DFT results

We ran r2SCAN on Bi replacing Se (site 1 of 2) in CdBeSe2 (Pna2_1, No. 33) (1/16 substitution) and found that its total spin magnetic moment of the cell is 1 μB and its maximum local spin moment is 0.198 μB.
When AgAu4Pt(110) (Cmc2_1, No. 36) (film thickness 8.4 Å) is calculated with rMS-RPBEl (remark: doubtful), the DOS near E_F (about ±0.2 eV) is 0.460 states/eV per atom.
When a neutral O interstitial in anatase-type SnO2 (I41/amd) (30-atom cell, Sn-rich) is calculated with PBEsol, the formation energy is 4.51 eV.
We ran HSE06 on Ag replacing Ni in NiTa (P6_3/mmc, No. 194) (1/18 substitution) and found that its DOS near E_F (about ±0.4 eV) is 0.723 states/eV per atom.
When BiMnCsCl6(11-20) (P312, No. 149) (film thickness 3.4 Å) is calculated with HISS, the theoretical bandgap energy is 3.97 eV.
When CuAg3La2 (Pmm2, No. 25) is calculated with PBEsol, the Debye temperature from elastic constants is 181.8 K.
When AuLaSi (P6_3/mmc, No. 194) is calculated with PBEsol, the enthalpy of formation is -0.88 eV atom⁻¹.
We ran HSE06 on a 2D form of NbS2Br2 and found that its E_vac − E_CBM is 3.65 eV.
We ran PBEsol on a thin (100)-oriented layer of Pd8SbTe2 (thickness: approx. 7 Å, indexing: ordered cell) and found that its DOS near E_F (about ±0.2 eV) is 0.401 states/eV per atom.
When Si3N4 (amorphous) is measured, the band gap is 5.0 eV (298 K). When β-Si3N4 is calculated with DSH, the theoretical width of the largest electronic gap close to E_F is 7.161 eV and the theoretical E_gap (HOMO-LUMO) is 7.161 eV.
Experimentally, Hg (solid) has a band gap of 0 eV (a metal, no gap). We ran mBEEF on Hg (P6_3/mmc, No. 194) and found that its theoretical bandgap energy is 0.00 eV.
We ran r2SCAN+SOC on a neutral Se interstitial in Sc4BiSe3 (Pmmm) (32-atom cell) and found that its DOS near E_F (about ±0.4 eV) is 0.513 states/eV per atom.
We ran PBEsol+SOC on the (100) surface of PdNi4 (C2/m) (3.6 Å film) and found that its work function Φ is 4.93 eV.
We ran PBEsol on B replacing N (next to 6 Ta) in NbTa2CN2 (P3m1, No. 156) (1/8 substitution) and found that its DOS near E_F (about ±0.4 eV) is 0.502 states/eV per atom.
We ran HSE06 on InSr3O (Pm-3m, No. 221) and found that its theoretical bandgap energy is 0.00 eV.
When Ca replacing Ba (10-fold site) in Ba3SiO5 (I4/mcm, No. 140) (1/12 substitution) is calculated with r2SCAN (remark: doubtful: the result may have an error that comes from the set-up or the analysis), the mean distance between the dopant and its 10 nearest neighbours is 2.940 Å.